Q: What does PBEsol on r²SCAN+rVV10 geometries give for a free-standing (100) film of 6 cation layers cut from non-polar orthorhombic (Pbcn) ZrO2 (indexed on a 5.0 × 5.6 × 5.2 Å cell, with 2 H2O taken up on each face per 29 Å² cell) (remark: the same calculation in r2SCAN+rVV10 missed its lab check; the Pbcn crystal isn't quite a minimum; the bare film is only metastable)?
A: The integral adsorption energy per H2O, starting from the uncovered film (negative for exothermic uptake) is -1.862 eV.

Task: estimate the r²SCAN on r²SCAN+rVV10 geometries result for a slab model of the orthorhombic Pca21 Hf0.5Zr0.5O2 (101) surface (free-standing, 12 cation layers) (polar axis: c, ordering: alternate Hf and Zr planes, adsorbates per 37 Å²: 1 OH⁻ on positive face, 1 H⁺ on negative face) (remark: not checked against measurements; the bare film is only metastable).
Answer: H2O adsorption energy per pair of charges placed on the faces, relative to the clean slab (negative if exothermic) -3.662 eV